DFT results

antiphase boundary on (0 0 1) with displacement vector 1/2[1 -1 0] in L12 Al3Li / r²SCAN + Landauer transport (remark: this method missed its lab check on pure metals' clean boundaries) / specific resistance: 0.394 fΩ m² / average electron reflection coefficient: 26.6 % / G/A (Landauer): 0.6748 ×10¹⁵ S/m²